Q: What does HSE06 give for Cd2SeS (space group Pna21)?
A: The magnetic moment is 0.00 μ_B/atom.

Q: What does r²SCANh give for NaAg<sub>15</sub>Al<sub>16</sub>Se<sub>8</sub>S<sub>24</sub> (space group P1)?
A: The magnetic moment is 0.00 μ_B/atom.

Q: What does r²SCAN+rVV10 give for Th<sub>2</sub>Al (space group I4/mcm)?
A: The magnetic moment is 0.00 μ_B/atom.

Task: estimate the r²SCAN+rVV10 result for InSn<sub>3</sub>Te<sub>4</sub> (space group P4/mmm).
Answer: magnetic moment 0.00 μ_B/atom

Q: What does r²SCAN+rVV10 give for La<sub>3</sub>SbS<sub>6</sub> (space group Cmc2<sub>1</sub>)?
A: The magnetic moment is 0.00 μ_B/atom.

Task: estimate the r²SCAN+rVV10 result for B1 ScAs.
Answer: magnetic moment 0.00 μ_B/atom

Q: What does r2SCAN give for Zn<sub>3</sub>As<sub>2</sub>O<sub>6</sub> (space group Pbam)?
A: The magnetic moment is 0.00 μ_B/atom.

Q: What does r²SCAN+rVV10 give for GaAl<sub>3</sub>N<sub>4</sub> (space group Pm)?
A: The magnetic moment is 0.00 μ_B/atom.

Q: What does r2SCAN give for NiZr<sub>24</sub>W<sub>7</sub>N<sub>48</sub> (space group Cm)?
A: The magnetic moment is 0.00 μ_B/atom.

Task: estimate the r²SCAN+rVV10 result for IrB26N27 (space group Cm).
Answer: magnetic moment 0.00 μ_B/atom

Task: estimate the vdW-DF3-opt2 result for HgHfS<sub>2</sub> (space group P2/m).
Answer: magnetic moment 0.00 μ_B/atom

Task: estimate the r2SCAN result for Tl<sub>2</sub>SrO<sub>4</sub> (space group Pnma).
Answer: magnetic moment 0.00 μ_B/atom

Q: What does r²SCAN+rVV10 give for SrSn<sub>2</sub>P<sub>2</sub> (space group R-3m)?
A: The magnetic moment is 0.00 μ_B/atom.

Task: estimate the r2SCAN result for C14 HfFe2 (space group P63/mmc).
Answer: magnetic moment 1.23 μ_B/atom
Experiment gives HfFe2 (MgCu2 type, Fd-3m) a saturation moment per atom of 0.973 μB.

Task: estimate the PBEsol result for ScTaGe (space group P4/nmm).
Answer: magnetic moment 0.00 μ_B/atom

Q: What does r²SCAN+rVV10 give for AgHg2BS4 (space group Pmn21)?
A: The magnetic moment is 0.00 μ_B/atom.